Computed values

HSE06 ΔSCF on r²SCAN+rVV10 geometries predicts that a surface Zr atom (bonded to 6 O, and to O of the adsorbate; 1.1 Å below the adsorbate-free surface's top heavy atom) beside the adsorbed product of the step O-Hf(NMe2)3* + H2O → O-Hf(NMe2)2(OH)* + HNMe2 (earlier: Hf(NMe2)4 binds at O-H and loses NMe2 as HNMe2) on hydroxylated monoclinic ZrO2(001), with 7.5 bridging OH per nm² (coverage 0.93 per nm²) (remark: its lab check passed, but had no case like this; the product may have lower forms; less sure for a transition metal in a compound) has a core-level Zr 3d5/2 binding-energy shift (relative to the substrate's own line) of -0.05 eV.